DFT results

3C-gallium monophosphide, O_{P}-V_{Ga}, charge -1, spin 1/2, about C1 symmetry, nucleus: Ga with 4 P at 2.33 to 2.38 Å, 2.33 Å from the atom with the most spin
functional: DD-PBE0 on HSE06 geometries
local spin population from Voronoi analysis: 0.009 electrons

ordered Hf0.5Zr0.5O2 (space group Pc), W_{Hf}-Y_{Zr}, polar orthorhombic phase, Hf and Zr in alternate (001) planes, charge -1, spin 1, about C1 symmetry, nucleus: Y with 8 O at 2.18 to 3.06 Å, part of the defect, 3.74 Å from the atom with the most spin
functional: PBEsol on HSE06 geometries
local spin population from Voronoi analysis: 0.006 electrons

α-aluminium oxide, Cl_{O}-Ge_{Al}, charge -1, spin 1/2, about C1 symmetry, nucleus: Cl with 3 Al at 2.12 to 2.22 Å and 1 Ge at 2.65 Å, part of the defect, 2.65 Å from the atom with the most spin
functional: PBEsol on HSE06 geometries
local spin population from Voronoi analysis: 0.062 electrons

m-zirconium oxide, F_{O}-Si_{Zr}, charge 0, spin 1/2, on the O site with 4 Zr at a mean 2.21 Å, about C1 symmetry, nucleus: Si with 3 O at 1.66 to 1.68 Å, part of the defect and with the most spin
functional: HSE06
remark: this charge is never the stable one
local spin population from Voronoi analysis: 0.611 electrons
s-orbital spin population in the atom's PAW sphere: 0.170 electrons
l = 1 component of the spin population in the atom's PAW sphere: 0.177 electrons
d-projected spin magnetization within the atom's PAW sphere: 0.009 electrons

hexagonal boron nitride, Be_{B}-Si_{B}, at the measured lattice, charge -1, spin 1/2, about C1 symmetry, nucleus: Si with 3 N at 1.66 to 1.70 Å, part of the defect and with the most spin
functional: HSE06
remark: this charge is never the stable one
local spin population from Voronoi analysis: 0.566 electrons
s-orbital spin population in the atom's PAW sphere: 0.076 electrons
l = 1 component of the spin population in the atom's PAW sphere: 0.164 electrons
d-projected spin magnetization within the atom's PAW sphere: 0.018 electrons

monoclinic hafnium dioxide, Pd_{Hf}, charge -3, spin 1/2, about C1 symmetry, nucleus: Pd with 4 O at 2.09 to 2.26 Å, part of the defect and with the most spin
functional: DD-PBE0 on HSE06 geometries
local spin population from Voronoi analysis: 0.763 electrons

4H-SiC (space group P63mc), C on Si's site next to F on C's site, 4H polytype, charge 0, spin 1/2, on the hexagonal site of Si and the quasi-cubic site of C, about Cs symmetry, nucleus: F with 1 Si at 1.62 Å, part of the defect, 2.4 Å from the atom with the most spin
functional: HSE06
local spin population from Voronoi analysis: 0.015 electrons
s-orbital spin population in the atom's PAW sphere: 0.001 electrons
l = 1 component of the spin population in the atom's PAW sphere: 0.005 electrons

diamond cubic Si (space group Fd-3m), Au on Si's site next to Sn on Si's site, charge 0, spin 1/2, about Cs symmetry, nucleus: Au with 3 Si at 2.36 to 2.40 Å and 1 Sn at 2.67 Å, part of the defect, 2.4 Å from the atom with the most spin
functional: HSE06
local spin population from Voronoi analysis: 0.174 electrons
s-orbital spin population in the atom's PAW sphere: -0.002 electrons
l = 1 component of the spin population in the atom's PAW sphere: 0.084 electrons
d-projected spin magnetization within the atom's PAW sphere: 0.035 electrons